Q: What does HSE06 give for a (001)-oriented surface of barium indate (Ba2In2O5) in C2/m, no. 12 (17.8-Å-thick slab)?
A: The surface energy γ is 1.01 J m-2.

Q: What does HSE06 give for the (110) NbNi2Al surface in P4/mmm, no. 123 (13.7-Å-thick slab) (remark: doubtful: it includes the strain energy of another functional's geometry)?
A: The surface energy γ is 2.09 J m-2.